Computed values

Calculations on Lu3Au3Sb4 [I-43d] with r²SCAN yield a Fröhlich coupling constant for holes of 0.33, a large hole polaron binding energy of 4.0 meV, a large-polaron mass m_pol (holes) of 0.644 mₑ, a high-frequency dielectric constant ε∞ used in the polaron model of 23.79, a static relative permittivity εs entering the polaron model of 33.5 and a mode-averaged longitudinal polar-optical phonon energy of 12 meV.